Cu₃Zn₄ intermetallic [P6₃/m] / r²SCAN / mean Bader charge (Cu) -0.14 e / mean Bader charge (Zn) 0.11 e
Ba₆Al₅N (barium aluminum nitride) [R3̄c] / r²SCAN / resistivity times mean free path along worst axis 133 ×10⁻¹⁶ Ω m²
Na₂SrMgBi₂ intermetallic [Pmc2₁] / r²SCAN+rVV10 / electron density of states mass 0.065 m_e / effective density of conduction states at 300 K 4.1e+17 per cm³ / distance to the next conduction band 0.88 eV / hole mass 0.39 m_e / hole density of states mass 0.69 m_e / effective density of valence states at 300 K 1.4e+19 per cm³
Zr₅S₂ (zirconium sulfide) [C2/c] / r²SCAN / elastic constant (C46) -12.3 GPa